First-principles data

Crystal  Space group  Functional  Hole eff. mass (directional harmonic avg.) [m₀]
Sr$_{2}$BiNbO$_{6}$ (strontium bismuth niobium oxide)  C2/m  WC  0.480